Relaxed structures from a DFT study of Ti substituting for Mo at the coincidence interface of tetragonal MoSi2(110) with N-terminated TiN(111)

They can include metastable forms and reference structures, such as a clean host or a free molecule. Learned potentials proposed many of the starting structures, and made any amorphous part.

A slab (Mo25N36Si52Ti28, net moment 0.8 μB), relaxed in r2SCAN with the first 30 atoms held:
141
Lattice="9.0347 0 0 4.4959 7.8367 0 0 0 35.65" pbc="T T F"
Ti 1.481 0.875 12.351
Ti 4.508 0.895 12.445
Ti 7.517 0.874 12.396
Ti 2.994 3.488 12.399
Ti 5.972 3.499 12.375
Ti 9.009 3.476 12.351
Ti 4.486 6.066 12.375
Ti 10.533 6.091 12.445
Ti 7.482 6.087 12.453
N 2.892 0.066 13.424
N 4.514 2.606 13.414
N 9.011 5.101 13.424
N 6.029 5.245 13.409
N 12.02 5.245 13.414
N 6.098 0.053 13.511
N 10.524 2.616 13.512
N 0.005 0.003 13.567
N 7.52 2.629 13.567
Mo 9.047 1.76 15.047
Si 2.433 0.372 15.161
Si 6.674 0.386 15.235
Si 2.192 3.023 15.203
Si 6.799 3.035 15.232
Si 9.047 4.551 15.161
Si 4.495 7.013 15.232
Mo 4.515 1.828 15.449
Mo 11.346 5.633 15.449
Mo 6.718 5.645 15.455
Si 4.536 4.381 15.595
Si 8.975 6.952 15.67
Ti 3.005 1.745 5.417
N 3.004 0.119 6.387
N 1.589 2.558 6.384
N 4.41 2.561 6.383
N 6.012 0.005 6.479
N 9.03 0.005 6.476
N 7.515 2.604 6.484
N 5.993 5.237 6.485
N 9.025 5.233 6.481
N 12.023 5.226 6.478
Ti 6.024 1.724 7.275
Ti 9.011 1.724 7.255
Ti 4.493 4.379 7.268
Ti 7.507 4.352 7.281
Ti 10.528 4.375 7.26
Ti 5.973 6.965 7.273
Ti 9.028 6.96 7.267
Ti 12.017 6.968 7.288
Ti 3.004 1.746 7.808
N 7.516 0.877 8.723
N 5.991 3.481 8.723
N 9.029 3.487 8.734
N 4.495 6.096 8.716
N 7.513 6.12 8.73
N 10.51 6.102 8.728
N 1.476 0.86 8.769
N 4.529 0.856 8.773
N 2.994 3.514 8.766
Ti 5.986 0.02 9.916
Ti 9.044 0.026 9.895
Ti 7.513 2.614 9.909
Ti 2.991 5.197 9.9
Ti 6.012 5.231 9.907
Ti 9.01 5.231 9.911
Ti 4.544 2.642 9.976
Ti 10.486 2.633 9.962
Ti 7.507 7.804 9.976
N 2.996 1.746 11.146
N 6.027 1.735 11.149
N 9 1.733 11.142
N 7.511 4.359 11.115
N 10.516 4.372 11.134
N 5.986 6.962 11.131
N 12.016 6.975 11.134
N 4.494 4.372 11.16
N 9.018 6.962 11.164
Si 10.123 2.385 17.498
Si 3.378 1.129 17.614
Si 7.933 1.116 17.555
Si 5.641 2.396 17.616
Mo 7.9 3.698 17.593
Si 10.173 4.996 17.614
Si 12.399 6.329 17.615
Mo 5.617 7.639 17.595
Mo 3.364 3.703 17.668
Si 5.655 5.03 17.667
Si 7.862 6.308 17.707
Mo 10.164 7.641 17.665
Si 2.24 0.446 19.869
Si 6.774 0.447 19.89
Mo 4.515 1.748 19.897
Mo 9.031 1.753 19.872
Si 2.254 3.06 19.879
Si 6.789 3.063 19.857
Si 9.012 4.347 19.87
Si 4.481 4.35 19.881
Mo 6.76 5.669 19.895
Mo 11.276 5.676 19.895
Si 4.516 6.994 19.86
Si 9.038 6.99 19.899
Si 3.396 1.108 22.15
Si 7.913 1.107 22.126
Si 5.631 2.402 22.148
Si 10.146 2.392 22.139
Mo 3.376 3.712 22.147
Mo 7.893 3.712 22.146
Si 5.638 5.018 22.143
Si 10.165 5.027 22.138
Si 12.401 6.324 22.136
Mo 5.63 7.628 22.147
Si 7.877 6.319 22.151
Mo 10.147 7.636 22.156
Si 2.254 0.433 24.449
Si 6.774 0.451 24.449
Mo 9.025 1.732 24.392
Mo 4.511 1.76 24.418
Si 6.77 3.047 24.441
Si 2.287 3.083 24.405
Si 8.999 4.34 24.379
Si 4.49 4.359 24.427
Mo 6.756 5.651 24.408
Mo 11.287 5.684 24.397
Si 4.517 6.978 24.401
Si 9.046 7.011 24.397
Si 10.099 2.47 26.479
Si 10.115 5.091 26.544
Si 7.937 6.232 26.521
Mo 3.311 3.749 26.641
Mo 7.929 3.733 26.631
Mo 5.677 7.614 26.646
Mo 10.126 7.607 26.647
Si 3.528 1.26 26.733
Si 5.593 4.992 26.703
Si 12.467 6.345 26.668
Si 7.945 1.092 26.757
Si 5.664 2.42 26.767
Mo 1.823 1.51 28.499
Si 8.064 7.48 28.513
Si 10.148 3.862 28.577
Si 6.992 5.333 28.634
Si 11.12 6.005 28.622

A slab (Mo26N36Si52Ti27), relaxed in r2SCAN with the first 30 atoms held:
141
Lattice="9.0347 0 0 4.4959 7.8367 0 0 0 35.65" pbc="T T F"
Ti 1.481 0.875 12.351
Ti 4.508 0.895 12.445
Ti 7.517 0.874 12.396
Ti 2.994 3.488 12.399
Ti 5.972 3.499 12.375
Ti 9.009 3.476 12.351
Ti 4.486 6.066 12.375
Ti 10.533 6.091 12.445
Ti 7.482 6.087 12.453
N 2.892 0.066 13.424
N 4.514 2.606 13.414
N 9.011 5.101 13.424
N 6.029 5.245 13.409
N 12.02 5.245 13.414
N 6.098 0.053 13.511
N 10.524 2.616 13.512
N 0.005 0.003 13.567
N 7.52 2.629 13.567
Mo 9.047 1.76 15.047
Si 2.433 0.372 15.161
Si 6.674 0.386 15.235
Si 2.192 3.023 15.203
Si 6.799 3.035 15.232
Si 9.047 4.551 15.161
Si 4.495 7.013 15.232
Mo 4.515 1.828 15.449
Mo 11.346 5.633 15.449
Mo 6.718 5.645 15.455
Si 4.536 4.381 15.595
Si 8.975 6.952 15.67
N 2.998 0.002 6.501
N 6.01 0.002 6.505
N 9.02 0.001 6.502
N 4.497 2.613 6.504
N 7.507 2.613 6.502
N 10.519 2.613 6.5
N 5.995 5.226 6.502
N 9.007 5.226 6.501
N 12.018 5.227 6.504
Ti 2.991 1.741 7.242
Ti 6 1.741 7.247
Ti 9.014 1.741 7.234
Ti 4.49 4.354 7.247
Ti 7.501 4.354 7.242
Ti 10.512 4.355 7.242
Ti 5.989 6.966 7.242
Ti 9 6.966 7.247
Ti 12.01 6.965 7.247
N 1.497 0.873 8.787
N 4.506 0.868 8.789
N 7.514 0.873 8.792
N 2.989 3.485 8.782
N 6.004 3.486 8.78
N 9.016 3.491 8.787
N 4.491 6.099 8.78
N 7.511 6.104 8.783
N 10.509 6.103 8.789
Ti 3.012 0.008 9.9
Ti 6.017 0.006 9.92
Ti 9.022 0 9.893
Ti 4.508 2.617 9.909
Ti 7.507 2.615 9.893
Ti 10.534 2.622 9.878
Ti 6.01 5.234 9.899
Ti 9.019 5.235 9.899
Ti 12.027 5.234 9.91
N 2.994 1.747 11.124
N 6.013 1.745 11.139
N 9.014 1.741 11.129
N 7.512 4.358 11.121
N 10.519 4.354 11.124
N 5.997 6.973 11.121
N 12.019 6.974 11.139
N 4.494 4.357 11.151
N 9.01 6.972 11.155
Si 10.124 2.384 17.497
Si 3.377 1.128 17.613
Si 7.935 1.116 17.557
Si 5.641 2.395 17.614
Mo 7.901 3.697 17.592
Si 10.175 4.995 17.614
Si 12.401 6.329 17.615
Mo 5.618 7.639 17.593
Mo 3.365 3.703 17.669
Si 5.655 5.03 17.668
Si 7.862 6.307 17.708
Mo 10.165 7.641 17.662
Si 2.239 0.443 19.87
Si 6.776 0.445 19.89
Mo 4.515 1.746 19.893
Mo 9.034 1.752 19.872
Si 2.257 3.06 19.881
Si 6.791 3.063 19.851
Si 9.015 4.348 19.865
Si 4.483 4.351 19.883
Mo 6.761 5.668 19.895
Mo 11.278 5.677 19.893
Si 4.517 6.993 19.864
Si 9.037 6.989 19.898
Si 3.394 1.103 22.149
Si 7.919 1.104 22.122
Si 5.628 2.401 22.132
Si 10.15 2.393 22.139
Mo 3.38 3.711 22.149
Mo 7.899 3.712 22.139
Si 5.638 5.021 22.149
Si 10.175 5.031 22.129
Si 7.875 6.319 22.16
Si 12.403 6.32 22.155
Mo 5.628 7.628 22.153
Mo 10.148 7.632 22.152
Si 9.033 4.36 24.34
Si 6.775 0.451 24.411
Mo 9.027 1.745 24.401
Mo 4.506 1.755 24.4
Si 6.75 3.046 24.374
Si 2.284 3.084 24.407
Mo 6.759 5.665 24.41
Mo 11.298 5.686 24.416
Si 4.525 6.983 24.443
Si 9.038 6.992 24.405
Si 2.242 0.434 24.465
Si 4.508 4.369 24.461
Si 10.11 2.506 26.525
Mo 7.91 3.698 26.542
Si 7.897 6.226 26.586
Mo 10.15 7.604 26.625
Si 7.886 1.038 26.722
Si 3.547 1.137 26.687
Si 5.629 2.436 26.678
Mo 3.327 3.719 26.652
Si 10.143 5.068 26.654
Si 12.45 6.312 26.717
Mo 5.658 7.7 26.719
Si 5.588 5.036 26.933
Mo 2.088 1.644 28.529
Mo 8.604 2.614 28.594
Si 10.774 4.098 28.798
Si 7.215 4.914 28.756
Si 8.013 7.285 28.751
Si 10.387 6.435 28.853

A slab (Mo25N36Si52Ti28), relaxed in r2SCAN with the first 30 atoms held:
141
Lattice="9.0347 0 0 4.4959 7.8367 0 0 0 35.65" pbc="T T F"
Ti 1.481 0.875 12.351
Ti 4.508 0.895 12.445
Ti 7.517 0.874 12.396
Ti 2.994 3.488 12.399
Ti 5.972 3.499 12.375
Ti 9.009 3.476 12.351
Ti 4.486 6.066 12.375
Ti 10.533 6.091 12.445
Ti 7.482 6.087 12.453
N 2.892 0.066 13.424
N 4.514 2.606 13.414
N 9.011 5.101 13.424
N 6.029 5.245 13.409
N 12.02 5.245 13.414
N 6.098 0.053 13.511
N 10.524 2.616 13.512
N 0.005 0.003 13.567
N 7.52 2.629 13.567
Mo 9.047 1.76 15.047
Si 2.433 0.372 15.161
Si 6.674 0.386 15.235
Si 2.192 3.023 15.203
Si 6.799 3.035 15.232
Si 9.047 4.551 15.161
Si 4.495 7.013 15.232
Mo 4.515 1.828 15.449
Mo 11.346 5.633 15.449
Mo 6.718 5.645 15.455
Si 4.536 4.381 15.595
Si 8.975 6.952 15.67
N 2.998 0.001 6.501
N 6.01 0.002 6.505
N 9.02 0.001 6.502
N 4.497 2.613 6.504
N 7.507 2.613 6.502
N 10.519 2.613 6.5
N 5.995 5.226 6.502
N 9.007 5.226 6.501
N 12.018 5.227 6.504
Ti 2.991 1.741 7.241
Ti 6 1.741 7.247
Ti 9.014 1.741 7.234
Ti 4.49 4.354 7.247
Ti 7.501 4.354 7.242
Ti 10.512 4.355 7.241
Ti 5.988 6.966 7.242
Ti 9 6.966 7.247
Ti 12.01 6.965 7.247
N 1.497 0.873 8.787
N 4.506 0.868 8.789
N 7.514 0.873 8.792
N 2.989 3.485 8.782
N 6.004 3.486 8.78
N 9.016 3.49 8.787
N 4.491 6.099 8.78
N 7.51 6.103 8.783
N 10.509 6.103 8.788
Ti 3.012 0.008 9.9
Ti 6.017 0.006 9.921
Ti 9.022 0 9.893
Ti 4.508 2.617 9.909
Ti 7.507 2.615 9.893
Ti 10.533 2.622 9.878
Ti 6.01 5.234 9.899
Ti 9.019 5.235 9.899
Ti 12.027 5.234 9.909
N 2.994 1.747 11.124
N 6.013 1.745 11.138
N 9.014 1.741 11.128
N 7.511 4.358 11.121
N 10.519 4.354 11.124
N 5.997 6.973 11.121
N 12.019 6.974 11.138
N 4.494 4.357 11.151
N 9.01 6.972 11.154
Si 10.125 2.385 17.5
Si 3.378 1.129 17.615
Si 7.934 1.117 17.559
Si 5.642 2.397 17.616
Mo 7.9 3.698 17.589
Si 10.174 4.995 17.615
Si 12.399 6.328 17.616
Mo 5.617 7.639 17.59
Mo 3.366 3.703 17.666
Si 5.655 5.029 17.669
Si 7.862 6.307 17.709
Mo 10.165 7.642 17.659
Si 2.24 0.445 19.869
Si 6.776 0.446 19.894
Mo 4.517 1.747 19.891
Mo 9.033 1.754 19.869
Si 2.256 3.062 19.881
Si 6.791 3.064 19.858
Si 9.014 4.349 19.87
Si 4.484 4.351 19.887
Mo 6.761 5.669 19.894
Mo 11.276 5.675 19.889
Si 4.515 6.992 19.857
Si 9.037 6.988 19.897
Si 3.397 1.104 22.135
Si 7.923 1.109 22.133
Si 5.634 2.405 22.139
Si 10.148 2.399 22.137
Mo 3.375 3.718 22.149
Mo 7.897 3.712 22.144
Si 10.161 5.024 22.145
Si 12.401 6.317 22.132
Mo 5.626 7.63 22.138
Mo 10.15 7.625 22.147
Si 5.643 5.024 22.169
Si 7.875 6.315 22.161
Si 2.26 0.436 24.393
Si 6.776 0.449 24.383
Mo 9.039 1.747 24.403
Mo 4.517 1.759 24.374
Si 2.263 3.051 24.414
Si 6.775 3.067 24.424
Si 8.995 4.342 24.412
Si 4.504 4.369 24.447
Mo 6.765 5.66 24.42
Mo 11.284 5.662 24.424
Si 4.513 6.973 24.409
Si 9.017 6.98 24.418
Si 10.091 5.104 26.536
Si 3.422 1.122 26.634
Si 7.842 1.167 26.624
Si 5.582 2.414 26.643
Mo 3.356 3.683 26.634
Mo 5.614 7.626 26.591
Mo 10.131 7.684 26.575
Si 10.24 2.287 26.703
Mo 7.93 3.717 26.662
Si 12.388 6.436 26.695
Si 5.659 4.957 26.818
Si 7.848 6.439 26.806
Mo 10.119 3.837 28.581
Ti 9.277 0.975 28.694
Si 3.377 5.083 28.698
Si 10.011 6.34 28.665
Si 7.783 5.071 28.799
Si 5.655 6.33 28.934

A slab (Mo25N36Si52Ti28, net moment 0.9 μB), relaxed in r2SCAN with the first 30 atoms held:
141
Lattice="9.0347 0 0 4.4959 7.8367 0 0 0 35.65" pbc="T T F"
Ti 1.481 0.875 12.351
Ti 4.508 0.895 12.445
Ti 7.517 0.874 12.396
Ti 2.994 3.488 12.399
Ti 5.972 3.499 12.375
Ti 9.009 3.476 12.351
Ti 4.486 6.066 12.375
Ti 10.533 6.091 12.445
Ti 7.482 6.087 12.453
N 2.892 0.066 13.424
N 4.514 2.606 13.414
N 9.011 5.101 13.424
N 6.029 5.245 13.409
N 12.02 5.245 13.414
N 6.098 0.053 13.511
N 10.524 2.616 13.512
N 0.005 0.003 13.567
N 7.52 2.629 13.567
Mo 9.047 1.76 15.047
Si 2.433 0.372 15.161
Si 6.674 0.386 15.235
Si 2.192 3.023 15.203
Si 6.799 3.035 15.232
Si 9.047 4.551 15.161
Si 4.495 7.013 15.232
Mo 4.515 1.828 15.449
Mo 11.346 5.633 15.449
Mo 6.718 5.645 15.455
Si 4.536 4.381 15.595
Si 8.975 6.952 15.67
N 2.998 0.001 6.501
N 6.01 0.002 6.505
N 9.02 0.001 6.502
N 4.497 2.613 6.504
N 7.507 2.613 6.502
N 10.519 2.613 6.5
N 5.995 5.226 6.502
N 9.007 5.226 6.501
N 12.018 5.227 6.504
Ti 2.991 1.741 7.242
Ti 6 1.741 7.247
Ti 9.014 1.741 7.234
Ti 4.49 4.354 7.247
Ti 7.501 4.354 7.242
Ti 10.512 4.355 7.242
Ti 5.989 6.966 7.242
Ti 9 6.966 7.247
Ti 12.01 6.965 7.247
N 1.497 0.873 8.787
N 4.506 0.868 8.789
N 7.514 0.873 8.792
N 2.989 3.485 8.782
N 6.004 3.486 8.78
N 9.016 3.49 8.787
N 4.491 6.099 8.78
N 7.51 6.104 8.783
N 10.509 6.103 8.789
Ti 3.012 0.008 9.9
Ti 6.017 0.006 9.921
Ti 9.022 0 9.893
Ti 4.508 2.617 9.909
Ti 7.507 2.615 9.893
Ti 10.534 2.622 9.878
Ti 6.01 5.234 9.899
Ti 9.019 5.235 9.9
Ti 12.027 5.234 9.909
N 2.994 1.748 11.124
N 6.013 1.745 11.139
N 9.014 1.741 11.129
N 7.512 4.358 11.121
N 10.519 4.354 11.124
N 5.997 6.973 11.121
N 12.019 6.974 11.139
N 4.494 4.357 11.151
N 9.01 6.972 11.154
Si 10.124 2.385 17.5
Si 3.377 1.128 17.615
Si 7.934 1.116 17.56
Si 5.642 2.396 17.616
Mo 7.9 3.698 17.588
Si 10.173 4.994 17.614
Si 12.401 6.329 17.616
Mo 5.618 7.639 17.589
Mo 3.364 3.703 17.666
Si 5.654 5.029 17.668
Si 7.862 6.308 17.709
Mo 10.165 7.641 17.66
Si 2.24 0.445 19.872
Si 6.775 0.445 19.893
Mo 4.516 1.746 19.89
Mo 9.033 1.753 19.866
Si 2.255 3.059 19.88
Si 6.789 3.063 19.858
Si 4.484 4.35 19.884
Si 9.014 4.348 19.868
Mo 6.76 5.669 19.89
Mo 11.277 5.676 19.889
Si 4.517 6.993 19.863
Si 9.037 6.989 19.898
Si 7.92 1.108 22.131
Si 5.629 2.398 22.141
Si 10.148 2.395 22.144
Mo 3.379 3.709 22.14
Mo 7.897 3.711 22.134
Si 10.166 5.025 22.135
Si 12.402 6.32 22.139
Mo 5.629 7.633 22.144
Mo 10.146 7.63 22.146
Si 3.394 1.103 22.154
Si 5.644 5.024 22.155
Si 7.877 6.319 22.155
Si 6.777 0.441 24.408
Mo 4.511 1.748 24.4
Mo 9.021 1.762 24.406
Si 2.277 3.069 24.418
Si 6.759 3.058 24.394
Si 4.5 4.367 24.413
Si 9.001 4.368 24.384
Mo 6.755 5.678 24.403
Mo 11.288 5.671 24.382
Si 4.512 6.989 24.42
Si 9.032 6.986 24.421
Si 2.255 0.441 24.47
Si 10.095 2.462 26.593
Mo 3.371 3.722 26.621
Mo 7.879 3.741 26.585
Si 10.17 5.002 26.606
Mo 10.19 7.606 26.599
Si 7.87 1.129 26.701
Si 5.639 2.419 26.678
Si 5.608 5.041 26.671
Si 7.885 6.312 26.737
Si 12.421 6.315 26.657
Mo 5.612 7.635 26.66
Si 3.601 1.109 26.815
Mo 2.11 1.741 28.632
Si 9.947 6.241 28.71
Ti 8.797 2.638 28.797
Si 11.154 4.229 28.778
Si 6.533 7.043 28.858
Si 7.787 5.075 28.967

A slab (Mo25N36Si52Ti28, net moment 0.7 μB), relaxed in r2SCAN with the first 30 atoms held:
141
Lattice="9.0347 0 0 4.4959 7.8367 0 0 0 35.65" pbc="T T F"
Ti 1.481 0.875 12.351
Ti 4.508 0.895 12.445
Ti 7.517 0.874 12.396
Ti 2.994 3.488 12.399
Ti 5.972 3.499 12.375
Ti 9.009 3.476 12.351
Ti 4.486 6.066 12.375
Ti 10.533 6.091 12.445
Ti 7.482 6.087 12.453
N 2.892 0.066 13.424
N 4.514 2.606 13.414
N 9.011 5.101 13.424
N 6.029 5.245 13.409
N 12.02 5.245 13.414
N 6.098 0.053 13.511
N 10.524 2.616 13.512
N 0.005 0.003 13.567
N 7.52 2.629 13.567
Mo 9.047 1.76 15.047
Si 2.433 0.372 15.161
Si 6.674 0.386 15.235
Si 2.192 3.023 15.203
Si 6.799 3.035 15.232
Si 9.047 4.551 15.161
Si 4.495 7.013 15.232
Mo 4.515 1.828 15.449
Mo 11.346 5.633 15.449
Mo 6.718 5.645 15.455
Si 4.536 4.381 15.595
Si 8.975 6.952 15.67
N 2.998 0.001 6.501
N 6.01 0.002 6.505
N 9.02 0.001 6.502
N 4.497 2.613 6.504
N 7.507 2.613 6.502
N 10.519 2.613 6.5
N 5.995 5.226 6.502
N 9.007 5.226 6.501
N 12.018 5.227 6.504
Ti 2.991 1.741 7.242
Ti 6 1.741 7.247
Ti 9.014 1.741 7.234
Ti 4.49 4.354 7.247
Ti 7.501 4.354 7.242
Ti 10.512 4.355 7.242
Ti 5.989 6.966 7.242
Ti 9 6.966 7.247
Ti 12.01 6.965 7.247
N 1.497 0.873 8.787
N 4.506 0.868 8.789
N 7.514 0.873 8.792
N 2.989 3.485 8.783
N 6.004 3.486 8.78
N 9.016 3.49 8.787
N 4.491 6.099 8.78
N 7.51 6.104 8.783
N 10.509 6.103 8.789
Ti 3.012 0.008 9.9
Ti 6.017 0.006 9.921
Ti 9.022 0 9.893
Ti 4.508 2.617 9.909
Ti 7.507 2.615 9.893
Ti 10.534 2.622 9.878
Ti 6.01 5.234 9.899
Ti 9.019 5.235 9.9
Ti 12.027 5.234 9.91
N 2.994 1.748 11.124
N 6.013 1.745 11.139
N 9.014 1.741 11.129
N 7.511 4.358 11.121
N 10.519 4.354 11.124
N 5.997 6.973 11.121
N 12.019 6.974 11.139
N 4.494 4.357 11.151
N 9.01 6.972 11.154
Si 10.124 2.385 17.5
Si 3.377 1.128 17.615
Si 7.934 1.116 17.56
Si 5.642 2.396 17.616
Mo 7.9 3.698 17.588
Si 10.173 4.994 17.614
Si 12.4 6.328 17.616
Mo 5.618 7.639 17.589
Mo 3.364 3.702 17.666
Si 5.654 5.029 17.668
Si 7.863 6.308 17.709
Mo 10.166 7.641 17.659
Si 2.24 0.445 19.872
Si 6.775 0.445 19.893
Mo 4.516 1.746 19.889
Mo 9.032 1.752 19.866
Si 2.254 3.058 19.88
Si 6.79 3.063 19.858
Si 4.483 4.349 19.883
Si 9.014 4.347 19.869
Mo 6.76 5.669 19.89
Mo 11.277 5.675 19.889
Si 4.517 6.993 19.862
Si 9.038 6.988 19.899
Si 7.918 1.107 22.131
Si 5.63 2.397 22.14
Si 10.145 2.395 22.148
Mo 3.38 3.706 22.138
Mo 7.897 3.711 22.135
Si 10.165 5.024 22.137
Si 12.399 6.319 22.14
Mo 5.628 7.633 22.142
Mo 10.145 7.631 22.147
Si 3.395 1.103 22.151
Si 5.644 5.024 22.152
Si 7.877 6.319 22.153
Si 6.774 0.436 24.422
Mo 4.517 1.743 24.403
Mo 9.017 1.765 24.409
Si 2.275 3.071 24.417
Si 6.762 3.061 24.394
Si 4.503 4.364 24.401
Si 8.998 4.369 24.399
Mo 6.755 5.678 24.401
Mo 11.286 5.67 24.379
Si 4.507 6.991 24.408
Si 9.039 6.982 24.423
Si 2.257 0.442 24.457
Si 10.078 2.43 26.593
Mo 3.389 3.731 26.605
Mo 7.867 3.757 26.608
Si 10.183 4.966 26.633
Si 12.425 6.326 26.636
Mo 5.602 7.643 26.633
Mo 10.177 7.581 26.617
Si 7.872 1.154 26.738
Si 5.635 2.4 26.676
Si 5.595 5.05 26.658
Si 7.868 6.338 26.718
Si 3.585 1.097 26.78
Mo 2.164 1.813 28.605
Si 9.875 6.116 28.747
Si 11.399 4.311 28.826
Si 6.521 7.176 28.836
Ti 9.08 3.157 28.871
Si 7.591 5.157 28.933

A slab (Mo25N36Si52Ti28, net moment 2.5 μB), relaxed in r2SCAN with the first 30 atoms held:
141
Lattice="9.0347 0 0 4.4959 7.8367 0 0 0 35.65" pbc="T T F"
Ti 1.481 0.875 12.351
Ti 4.508 0.895 12.445
Ti 7.517 0.874 12.396
Ti 2.994 3.488 12.399
Ti 5.972 3.499 12.375
Ti 9.009 3.476 12.351
Ti 4.486 6.066 12.375
Ti 10.533 6.091 12.445
Ti 7.482 6.087 12.453
N 2.892 0.066 13.424
N 4.514 2.606 13.414
N 9.011 5.101 13.424
N 6.029 5.245 13.409
N 12.02 5.245 13.414
N 6.098 0.053 13.511
N 10.524 2.616 13.512
N 0.005 0.003 13.567
N 7.52 2.629 13.567
Mo 9.047 1.76 15.047
Si 2.433 0.372 15.161
Si 6.674 0.386 15.235
Si 2.192 3.023 15.203
Si 6.799 3.035 15.232
Si 9.047 4.551 15.161
Si 4.495 7.013 15.232
Mo 4.515 1.828 15.449
Mo 11.346 5.633 15.449
Mo 6.718 5.645 15.455
Si 4.536 4.381 15.595
Si 8.975 6.952 15.67
N 2.998 0.001 6.501
N 6.01 0.002 6.505
N 9.02 0.001 6.502
N 4.497 2.613 6.504
N 7.507 2.613 6.502
N 10.519 2.613 6.5
N 5.995 5.226 6.502
N 9.007 5.226 6.501
N 12.018 5.227 6.504
Ti 2.991 1.741 7.242
Ti 6 1.741 7.247
Ti 9.013 1.741 7.234
Ti 4.49 4.354 7.247
Ti 7.501 4.354 7.242
Ti 10.512 4.355 7.242
Ti 5.988 6.966 7.242
Ti 9 6.966 7.247
Ti 12.009 6.965 7.247
N 1.497 0.873 8.787
N 4.506 0.868 8.789
N 7.514 0.873 8.792
N 2.989 3.485 8.782
N 6.004 3.486 8.78
N 9.016 3.49 8.787
N 4.491 6.099 8.78
N 7.51 6.103 8.783
N 10.509 6.103 8.789
Ti 3.012 0.008 9.9
Ti 6.017 0.006 9.921
Ti 9.022 0 9.893
Ti 4.508 2.617 9.909
Ti 7.507 2.615 9.893
Ti 10.533 2.622 9.878
Ti 6.01 5.234 9.899
Ti 9.019 5.235 9.9
Ti 12.027 5.234 9.909
N 2.994 1.748 11.124
N 6.013 1.745 11.138
N 9.014 1.741 11.128
N 7.511 4.358 11.121
N 10.519 4.354 11.124
N 5.997 6.973 11.121
N 12.019 6.974 11.138
N 4.494 4.357 11.151
N 9.01 6.972 11.154
Si 10.125 2.385 17.5
Si 3.378 1.129 17.615
Si 7.934 1.116 17.559
Si 5.643 2.396 17.616
Mo 7.9 3.698 17.588
Si 10.174 4.994 17.615
Si 12.4 6.328 17.616
Mo 5.618 7.639 17.589
Mo 3.365 3.702 17.666
Si 5.654 5.028 17.669
Si 7.862 6.307 17.709
Mo 10.165 7.642 17.658
Si 2.24 0.444 19.869
Si 6.776 0.445 19.894
Mo 4.518 1.747 19.89
Mo 9.034 1.753 19.867
Si 2.256 3.061 19.881
Si 6.791 3.064 19.859
Si 9.014 4.349 19.871
Si 4.484 4.351 19.887
Mo 6.761 5.669 19.892
Mo 11.276 5.675 19.888
Si 4.515 6.991 19.858
Si 9.037 6.987 19.897
Si 3.396 1.104 22.135
Si 7.923 1.108 22.135
Si 5.635 2.405 22.14
Si 10.148 2.398 22.139
Mo 3.376 3.717 22.146
Mo 7.897 3.712 22.141
Si 10.162 5.024 22.145
Si 12.401 6.316 22.134
Mo 5.627 7.627 22.138
Mo 10.151 7.625 22.145
Si 5.642 5.022 22.167
Si 7.875 6.314 22.16
Si 2.258 0.439 24.4
Si 6.779 0.449 24.384
Mo 9.038 1.747 24.4
Mo 4.516 1.761 24.37
Si 2.262 3.052 24.414
Si 6.777 3.064 24.428
Si 8.997 4.34 24.409
Si 4.504 4.367 24.447
Mo 6.768 5.657 24.422
Mo 11.284 5.658 24.417
Si 4.514 6.97 24.411
Si 9.018 6.981 24.41
Si 10.091 5.088 26.539
Si 3.425 1.129 26.645
Si 7.863 1.146 26.648
Si 5.591 2.402 26.639
Mo 3.364 3.68 26.633
Mo 5.609 7.63 26.588
Mo 10.132 7.678 26.559
Si 10.233 2.299 26.704
Mo 7.924 3.707 26.666
Si 12.383 6.438 26.696
Si 5.662 4.959 26.814
Si 7.851 6.451 26.758
Mo 10.152 3.822 28.619
Si 10.167 6.313 28.641
Si 3.444 5.083 28.693
Ti 9.358 1.028 28.772
Si 7.812 5.093 28.757
Si 5.687 6.342 28.938
